1. Hg2SnGeAsP3 [P1, no. 1]: MACE-MPA-0+D3(BJ) (machine-learned potential) modulus of rigidity (Hill average) 18.10 GPa, modulus of elasticity (Hill average) 50.02 GPa, max. Γ phonon freq. (computed cell) 341.2 cm^-1, ΔE_mix vs. I-4 Hg2SnGeAs4 and I-4 Hg2SnGeP4 -0.139 meV atom⁻¹, Poisson's ratio (Voigt–Reuss–Hill average) 0.382, isotropic aggregate VP 3.815 km/s
2. Mg2PbF6 [P-31m, no. 162]: PBEsol modulus of rigidity (Hill average) 30.28 GPa, modulus of elasticity (Hill average) 79.85 GPa, stiffness matrix element C11 122.2 GPa, stiffness matrix element C12 58.91 GPa, stiffness matrix element C13 55.74 GPa
3. Al4SbTe3 [I4/mmm, no. 139]: PET-MAD-S 1.6 (machine-learned potential) modulus of rigidity (Hill average) 42.73 GPa, modulus of elasticity (Hill average) 105.1 GPa, stiffness matrix element C11 140.8 GPa, stiffness matrix element C12 25.49 GPa, stiffness matrix element C13 28.21 GPa, stiffness matrix element C33 137.8 GPa
4. Fe5Ag2Pt2Ni [Pmm2]: PET-OMat-S (machine-learned potential) modulus of rigidity (Hill average) 85.72 GPa, modulus of elasticity (Hill average) 212.8 GPa, max. Γ phonon freq. (computed cell) 260.0 cm^-1, Poisson's ratio (Voigt–Reuss–Hill average) 0.241, isotropic aggregate VP 4.620 km/s, isotropic aggregate VS 2.698 km/s